Formula, Space group, Case, Theory, Remark, Result
ZrVSi, "P4/nmm, tetragonal", -, r2SCAN, -, rms displacement along one axis at 298 K (Zr) 0.060 Å; rms displacement along one axis at 298 K (V) 0.065 Å; rms displacement along one axis at 298 K (Si) 0.066 Å
Al2SnO4, "Ama2, orthorhombic", -, r2SCAN, -, largest Pockels coefficient 4.23 pm/V; largest n3r 28.4 pm/V; largest n3r over the permittivity along the field 2.22 pm/V
Ba4Bi2O, "I4mm, tetragonal", -, r2SCAN and r2SCAN+rVV10, signs depend on the cell's orientation, ions' part of the Pockels coefficient (r33) -2.12 pm/V; ions' part of the Pockels coefficient (r51) 3.00 pm/V; ions' part of the Pockels coefficient (r13) 1.71 pm/V
BaPdV2O8, "P-3, trigonal", -, r2SCAN, -, isochoric specific heat at 298 K 0.462 J/(g K)
ordered CdSe0.5S0.5, "I-42d, tetragonal", p-type conduction, r2SCAN + spin-orbit coupling, -, "highest power factor over relaxation time (with a coefficient of at least 100 microvolt per K, 300 K) 8.7 ×10¹⁰ W/(m K² s)"
K2Hf3OF12, "R-3m, rhombohedral", 600 K, r2SCAN, -, frequency below which heat is carried in 100 nm grains (50%) 55 cm-1; frequency below which heat is carried in 100 nm grains (90%) 171 cm-1
Lu2FeS4, "Fd-3m, cubic", -, r2SCAN, -, formation energy -1.8 eV/atom
RbLaS2, "R-3m, rhombohedral", 600 K, r2SCAN+rVV10, -, frequency below which heat is carried (50%) 52 cm-1; frequency below which heat is carried (90%) 109 cm-1
CdGa2SnAs4, I-42m, at 300 K, r2SCAN+rVV10, -, lattice thermal conductivity within one 100 nm grain (a) 5.3 W/(m K); lattice thermal conductivity within one 100 nm grain (b) 5.3 W/(m K); lattice thermal conductivity within one 100 nm grain (c) 4.0 W/(m K)
Li2BeSiO4, Pc, -, r2SCAN, -, largest shear thickness coupling k2 5.7 %; largest clamped film e31f 0.64 C/m²; largest harvesting figure 6.6 GPa
Sc2SnS4, Cmcm, -, r2SCAN, has imaginary modes; without LO-TO splitting, highest zone-center phonon 357 cm-1
CaLa2Te4, "I-42d, tetragonal", -, r2SCAN+rVV10 and r2SCAN, -, electron Frohlich coupling 1.03; electron polaron binding 21 meV; electron polaron mass 0.58 m_e; mean longitudinal polar phonon 20 meV
Ta3B4, Immm, -, r2SCAN, -, mean on site force constant (Ta) 336 N/m; mean on site force constant (B) 235 N/m
potassium triiodomercurate, "Pna2_1, orthorhombic", -, r2SCAN+rVV10, -, vibrational free energy (50 K) 9 meV/atom; vibrational free energy (100 K) -4 meV/atom; vibrational free energy (200 K) -46 meV/atom; vibrational free energy (298 K) -100 meV/atom; vibrational free energy (600 K) -310 meV/atom; vibrational free energy (1000 K) -649 meV/atom
NaLi2Ba3H9, P-3m1, -, r2SCAN, -, "rms displacement at 298 K (Na, c) 0.100 Å; rms displacement at 298 K (Na, perpendicular to c) 0.102 Å; rms displacement at 298 K (Li, c) 0.118 Å; rms displacement at 298 K (Li, perpendicular to c) 0.118 Å; rms displacement at 298 K (Ba, c) 0.099 Å; rms displacement at 298 K (Ba, perpendicular to c) 0.097 Å"
Ca4P6N12S, I-43m, at 600 K, r2SCAN, -, median free path (heat carriers) 1.9 nm; median speed (heat carriers) 2.9 km/s; median lifetime (heat carriers) 0.76 ps